Calculated properties

Formula	Symmetry	Case	Functional	Remark	Result
RuPdAs	F-43m	-	HSE06	-	Poisson's ratio νH in the Hill approximation 0.334; aggregate compressional wave velocity VP 5.515 km s⁻¹; transverse sound velocity vt of the polycrystalline aggregate 2.755 km s⁻¹; ΘD (elastic) 368.9 K
Pt3TeS4Se	R3	-	rVV10	-	bulk modulus B 52 GPa
ScZnSn	Pnma	neutral Zn vacancy, 24-atom cell	HSE06	-	electronic DOS in a window of about ±0.4 eV centered on the Fermi energy 0.410 states/eV per atom
hexagonal KAs4O6Br	No. 191	cadmium-for-arsenic substitution, on 1 of 12 sublattice sites	SevenNet-l3i5 (machine-learned potential)	-	substitution energy 1.5 eV
davemaoite (CaSiO3)	No. 221	yttrium-for-calcium substitution, doped with 7.14% yttrium	HSE06	doubtful: the cell's symmetry or starting geometry may have kept it from a lower structure	calculated widest gap in the density of states around EF 5.539 eV
tetragonal VN(110) slab	No. 109	6.6 Å thick film	r2SCAN	-	VBM depth below vacuum 3.2 eV
tetragonal TiNbSb(100) slab	No. 107	5.3 Å thick film	r2SCAN	-	average distance from each atom to its closest neighbor 2.709 angstrom; extent of the slab's atomic coordinates along the surface normal 3.946 angstrom; minimum interatomic distance 2.577 angstrom
trigonal SrLaCu2As2	No. 164	barium-for-strontium substitution, on 1 of 4 sublattice sites	BLYP	-	electronic DOS in a window of about ±0.4 eV centered on the Fermi energy 0.365 states/eV per atom